CdTiO3 [Imma], on the lattice of ZnTiO3
functional: PBEsol+U
electron effective mass: 0.79 m_0

Na3CuO3 [P42/mnm, #136], +1.5% biaxial strain parallel to (110), zero out-of-plane strain
functional: PBEsol
remark: doubtful
electron effective mass: 2.79 m_0

Ca2BeF6 [Immm, #71]
functional: PBE+D3(BJ)
electron effective mass: 0.59 m_0

scheelite-type silver pertechnetate, +3% axial strain along [001] at fixed cross-section
functional: PBEsol
electron effective mass: 1.03 m_0

ordered AlSe0.5S0.5, isolated sheet, at the lattice parameters of Ga2SeS
functional: r2SCAN
electron effective mass: 0.52 m_0

silicon dioxide (SiO2) [C2/c, #15], +0.8% axial strain in the [001] direction
functional: PW91
electron effective mass: 0.55 m_0
measured: SiO2 (amorphous): electron mass 0.5 m_e (film, tunnelling effective mass, thermally grown thin oxide, Fowler-Nordheim tunnelling)

4H-germanium carbide, -2% biaxial strain parallel to (0001)
functional: PBEsol
electron effective mass: 0.35 m_0

titania(B), +2.4% biaxial strain parallel to (001), zero out-of-plane strain
functional: PBEsol
electron effective mass: 2.39 m_0
measured: unstrained TiO2 (anatase, I41/amd): electron mass 1 m_e (approximate)

Mg2SnGeO6 [R3]
functional: r2SCAN
electron effective mass: 0.33 m_0

GeInSb3S7 [P3m1, #156]
functional: LDA
electron effective mass: 0.23 m_0

magnesium germanium diarsenide (MgGeAs2) [I-42d, #122]
functional: rev-vdW-DF2
electron effective mass: 0.07 m_0

Na2H4NiSe2O10 [P-1, #2], -2% biaxial strain parallel to (100)
functional: PBE
remark: doubtful: the differences between the cells may be largely numerical noise or rounding
electron effective mass: 4.15 m_0